Computed values

HSE06 hybrid DFT gives Rh-site Cu in MgZrRh [Pnma, #62] (1 in every 8 substituted) a substitution energy of 1.78 eV.
MACE-MPA-0 (machine-learned potential) predicts that As-site Sb in Zn₂Si₂P₃As [C2, #5] (1 in every 4 substituted) has a substitution energy of 0.83 eV.
TM gives As-site Si in Na₂RaAs₂ [I4/mmm, #139] (1 in every 18 substituted) (remark: doubtful: it includes the strain energy of another functional's geometry) a substitution energy of 1.56 eV.
HSE06 hybrid DFT gives S substituting for Se in Cs2NbSeCl5 [I4mm] (1 in 4) (remark: doubtful: it includes the strain energy of another functional's geometry) a substitution energy of -0.28 eV.
HSE06 hybrid DFT gives In-site Zn in Au₃InBi₂ [C2/m, #12] (1 in every 6 substituted) a substitution energy of 0.44 eV.
mBEEF gives Ir-site Ag in Mg₄IrZn [I4/m, #87] (1 in every 10 substituted) (remark: doubtful: it includes the strain energy of another functional's geometry) a substitution energy of 0.90 eV.
BLYP predicts that Hg-site Zn (site 1 of 2) in ordered Mg₀.₅Hg₀.₅Se [P1, #1] (1 in every 8 substituted) (remark: doubtful: it includes the strain energy of another functional's geometry) has a substitution energy of -0.86 eV.
HSE06 hybrid DFT gives Cu-site In in copper bismuth oxide (Bi₂CuO₄) [I4/mmm, #139] (1 in every 5 substituted) (remark: doubtful: it includes the strain energy of another functional's geometry) a substitution energy of -1.35 eV.